DFT results

Task: estimate the DFT (r2SCAN) result for ordered Mg$_4$In$_{0.5}$Ga$_{2.5}$ [I$\bar{4}$, no. 82].
Answer: Re(ε) at 633 nm -31 and Im(ε) at 633 nm 21

Q: What does DFT (r2SCAN) give for MgRhPd$_6$ [P4/mmm, no. 123]?
A: The Re(ε) at 633 nm is -14 and the Im(ε) at 633 nm is 23.

Q: What does DFT (r2SCAN) give for Ti$_4$Rh$_7$Si$_6$ [Im$\bar{3}$m, no. 229]?
A: The Re(ε) at 633 nm is 11 and the Im(ε) at 633 nm is 25.

Task: estimate the DFT (r2SCAN) result for CaRh$_2$Sn [P4/mmm, no. 123].
Answer: Re(ε) at 633 nm 0.93 and Im(ε) at 633 nm 22